First-principles data

Ba21OSe6S8F12 (Cm) by r2SCAN meta-GGA => calculated Eg 2.56 eV
FeCr3N4 (#123) by HSE06 hybrid DFT => calculated Eg 1.52 eV
NaTaN2 (Pna21) by HSE06 hybrid DFT => calculated Eg 3.92 eV
ordered Sb2Te0.5Se2.5 (#12) by evGW0 => calculated Eg 0.39 eV
Lu12BeZr10O38(SO4) (#8) by r2SCAN meta-GGA => calculated Eg 4.04 eV
La2CuAl3 (#191) by r2SCAN meta-GGA => calculated Eg 0.00 eV
ZnAlON (#155) by HSE06 hybrid DFT => calculated Eg 3.18 eV
Sr3CaZrO6 (#167) by HSE06 hybrid DFT => calculated Eg 5.29 eV
Li2ZnGeS4 (#7) by an optimally tuned hybrid with spin-orbit coupling => calculated Eg 4.76 eV [experiment: band gap 3.49 eV (β, monoclinic)]
YAgO2 (P63/mmc) by HSE06 hybrid DFT => calculated Eg 3.85 eV
AcAl2N3 (#36) by r2SCAN meta-GGA => calculated Eg 2.72 eV
Ir3PtSn4 (#194) by r2SCAN meta-GGA => calculated Eg 0.00 eV